{"formula": "encounter complex for gas-phase formation of Ti(N(CH3)2)Br3 and SiH3Br from TiBr4 and SiH3N(CH3)2 by ligand exchange", "case": "in the singlet electronic state", "xc": "ωB97X-D3(BJ)", "d(Si–Br) for the bond formed by the reaction [Å]": 3.25, "silicon-bromine bond order from Mayer analysis for the bond that the reaction forms": 0.06}
{"formula": "intermediate in the aqueous cleavage of the Si-Br bond of Si(SiH3)3-Br (a cluster model of silicon after a halogen's etch) by water (helped by HF)", "case": "3 further explicit waters, etchant at 1 mol/L, associative path; at this point: adduct", "xc": "B3LYP-D4/C-PCM", "r(Si–Br_leaving) [Å]": 2.831, "new Si–O bond length [Å]": 1.872, "angle of the new bond relative to the bond to the leaving group [deg]": 179}
{"formula": "transition state for the gas-phase silylation reaction WBr5 + Si2H6 → W(SiH3)Br4 + SiH3Br", "case": "along the doublet reaction coordinate", "xc": "ωB97X-D3(BJ)", "Si-Br distance (forming bond) [Å]": 2.69, "MBO(Si···Br) for the bond being formed": 0.36}
{"formula": "the reactant complex of the gas-phase ligand exchange ScBr3 + Si2H6 → ScHBr2 + SiH3SiH2Br", "case": "singlet", "xc": "ωB97X-D3(BJ)", "d(Si–Br) for the bond formed by the reaction [Å]": 3.49, "silicon-bromine bond order from Mayer analysis for the bond that the reaction forms": 0.03}
{"formula": "transition structure for formation of MoH(O)2Br and SiHBrCl2 via gas-phase ligand exchange of MoO2Br2 with SiH2Cl2", "case": "singlet pathway", "xc": "ωB97X-D3(BJ)", "Si-Br distance (forming bond) [Å]": 2.50, "MBO(Si···Br) for the bond being formed": 0.62}
{"formula": "transition state for the gas-phase silylation reaction SiBr4 + Si2H6 → SiH3SiBr3 + SiH3Br", "case": "singlet pathway", "xc": "ωB97X-D3(BJ)", "breaking Si–Br bond length [Å]": 2.47, "Si-Br Mayer bond order (breaking bond)": 0.70, "breaking-bond distance r(Si–Si) [Å]": 2.50, "Si-Si Mayer bond order (breaking bond)": 0.53, "silicon–silicon separation in the developing bond [Å]": 2.53, "MBO of the forming Si–Si bond": 0.57}
{"formula": "pre-reaction complex of the gas-phase reaction MoO2Br2 + SiH(NH2)3 → MoH(O)2Br + SiBr(NH2)3", "case": "singlet; second reactant: a molecular model of a hydride on nitride; surface modeled: silicon nitride", "xc": "ωB97X-D3(BJ)", "d(Si–Br) for the bond formed by the reaction [Å]": 3.84, "silicon-bromine bond order from Mayer analysis for the bond that the reaction forms": 0.00}
{"formula": "gaseous SiBr4", "case": "name: silicon tetrabromide", "xc": "ωB97X-D3(BJ)", "distance from the silicon centre to a ligand bromine atom [Å]": 2.181, "smallest Br–Si–Br valence angle [deg]": 109, "largest angle subtended at Si by two Br atoms [deg]": 110}